monoclinic Mg₃BeTe₄ [#8], -0.5% axial strain in the [010] direction; r²SCAN; lowest optical phonon at the zone centre (negative if imaginary): 42.95 cm⁻¹; mean electronic relative permittivity: 5.441; long-wavelength refractive index (mean over directions): 2.333
Ba4N2HI [R-3m], +2.25% uniaxial strain along [0001]; r²SCAN; lowest optical phonon at the zone centre (negative if imaginary): 22.71 cm⁻¹; mean electronic relative permittivity: 5.601; long-wavelength refractive index (mean over directions): 2.367